First-principles data

Calculations on a surface Cu atom (bonded to 9 Cu, and to O of the adsorbate; level with the adsorbate-free surface's top heavy atom) beside reacted MoOCl4 (split into Cl3MoO (on Cu) and Cl (on Cu)) on uncovered (111) face of copper (coverage 1.14 per nm²) with RPBE ΔSCF on r2SCAN+rVV10 geometries (remark: its lab check passed, but had no case like this; other products may be lower) yield a Cu 2p3/2 binding energy (referenced to the Fermi level, calibrated to one measured line) of 932.66 eV and a Cu 2p3/2 chemical shift referenced to the substrate's own Cu 2p3/2 line of -0.15 eV.